DFT results

r2SCAN predicts that substitutional calcium on the strontium site (CaSr) (next to 10 Ag and 8 Zn) in Sr2Ag5Zn5 (Pmmm) (substitution level 1/4) has a cell parameter a of 4.482 Å, a unit cell dimension b of 5.413 Å, a length of lattice vector c of 9.709 Å, an average distance from the impurity site to the 18 nearest atoms of 3.431 Å and a ΔV/V (per-atom volumes) of -1.338 %. r2SCAN predicts that substitutional cobalt on the nickel site (CoNi) in MnNiZn6 (P4/mmm) (substitution level 1/4) has a cell parameter a of 5.340 Å, a length of lattice vector c of 3.705 Å, an average distance from the impurity site to the 12 nearest atoms of 2.645 Å and a ΔV/V (per-atom volumes) of 0.251 %. r2SCAN predicts that Ni2AgCu5 (Pmm2) has a cell parameter a of 2.599 Å, a unit cell dimension b of 3.489 Å, a length of lattice vector c of 10.49 Å, a density of 9.482 g/cm3, a mean NN distance of 2.496 Å and a minimum nearest-neighbour distance of 2.464 Å. r2SCAN gives MgZrSb2 (P-3m1) a cell parameter a of 4.134 Å, a length of lattice vector c of 6.925 Å, a density of 5.819 g/cm3, a mean NN distance of 2.948 Å and a minimum nearest-neighbour distance of 2.947 Å. r2SCAN gives TaCoCuAl (F-43m) a cell parameter a of 5.958 Å, a density of 10.38 g/cm3, a mean NN distance of 2.580 Å and a minimum nearest-neighbour distance of 2.580 Å. r2SCAN predicts that Pt7Cu5 (P4mm) has a cell parameter a of 2.756 Å and a length of lattice vector c of 21.71 Å. PBEsol predicts that a (110) thin film of Ru4CuAl5 (≈9-Å-thick layer, film plane {310} in the underlying cubic frame) has a cell parameter a of 3.040 Å, a unit cell dimension b of 9.301 Å, a mean NN distance of 2.509 Å and a thickness excluding van der Waals radii of 8.193 Å. HSE06 gives SrVAlS4 (P4/nbm) a cell parameter a of 7.484 Å, a length of lattice vector c of 6.059 Å, a density of 2.875 g/cm3, a mean NN distance of 2.393 Å and a mean interatomic distance between vanadium and its 4 nearest neighbouring atoms of 2.330 Å. r2SCAN predicts that MgCd3Sn2O8 (Imm2) has a cell parameter a of 6.325 Å, a unit cell dimension b of 6.418 Å and a length of lattice vector c of 9.289 Å. HSE06 gives InB26P27 (F-43m) a cell parameter a of 13.74 Å. r2SCAN gives substitutional chlorine on the oxygen site (ClO) in ilmenite-type NiTiO3 (substitution level 1/24) (remark: not the ground state) a cell parameter a of 5.066 Å, a length of lattice vector c of 13.91 Å, an average distance from the impurity site to the 4 nearest atoms of 2.293 Å and a ΔV/V (per-atom volumes) of 3.060 %. r2SCAN gives La2PdAl6 (P-3m1) a cell parameter a of 6.056 Å, a length of lattice vector c of 5.873 Å, a density of 4.862 g/cm3, a mean NN distance of 2.723 Å and a minimum nearest-neighbour distance of 2.594 Å. r2SCAN predicts that substitutional gold on the copper site (AuCu) (next to 7 Cu, 2 Ni and 3 Zn) in NiCu7Zn4 (P-1) (substitution level 1/14) has a cell parameter a of 4.523 Å, a unit cell dimension b of 5.154 Å, a length of lattice vector c of 6.818 Å, an average distance from the impurity site to the 12 nearest atoms of 2.635 Å and a ΔV/V (per-atom volumes) of 2.418 %. HSE06 gives Sr2OTe (P4/nmm) a cell parameter a of 4.778 Å and a length of lattice vector c of 9.521 Å. r2SCAN gives Nb2Co3Zn2 (R-3m) a cell parameter a of 4.223 Å, a length of lattice vector c of 19.00 Å, a density of 8.372 g/cm3, a mean NN distance of 2.438 Å and a minimum nearest-neighbour distance of 2.421 Å. HSE06 gives substitutional germanium on the arsenic site (GeAs) in CsH6AsC2Se2 (C2/c) (substitution level 1/4) a cell parameter a of 10.06 Å, a unit cell dimension b of 10.41 Å, a length of lattice vector c of 9.885 Å, an average distance from the impurity site to the 2 nearest atoms of 1.946 Å and a ΔV/V (per-atom volumes) of 1.130 %.